{"compound": "(0001) face of beta-Si3N4 bearing 6.0 NH2 and 6.0 NH species per square nanometre", "system": "reacted O3 (split into O2 (on Si) and H2NO (with NH2 from the slab, with no bond to the surface)), coverage 0.67 per nm²", "method": "r²SCAN on r²SCAN+rVV10 geometries", "remark": "other products may be lower", "adsorption-induced vacuum level shift ΔE_vac (relative to the surface without adsorbate) [eV]": 0.47}
{"compound": "isolated system of one neutral manganese atom and one neutral tin atom", "system": "lowest electronic state found, head-on collision, by centre-of-mass energy", "method": "scalar-relativistic r²SCAN", "remark": "not checked against measurements", "turning-point distance for a collision energy of 1000 eV [angstrom]": 0.612, "turning-point distance for a collision energy of 3000 eV [angstrom]": 0.4348}